WMoS4 (Amm2), Re on Mo's site, in the growth that favours it most; r2SCAN+rVV10 with HSE06 band edges; formation energy E_f of the defect with charge +1 for a Fermi level at the top of the valence band -0.06 eV; formation energy E_f of the defect with charge 0 for a Fermi level at the top of the valence band 1.11 eV; formation energy E_f of the defect with charge -1 for a Fermi level at the top of the valence band 2.68 eV
ZrGe2O6 (C2/c, no. 15), (100) face, top layer O, then Ge, O and O, from the bulk band edges; HSE06; EA 3.4 eV